{"formula": "CaSr₂Ra₃Se₃Te₃", "sg": "Cm", "xc": "N12", "remark": "doubtful: it includes the strain energy of another functional's geometry", "ΔE_mix vs. R3m RaSrSeTe and R3m RaCaSeTe [meV atom⁻¹]": 3.547}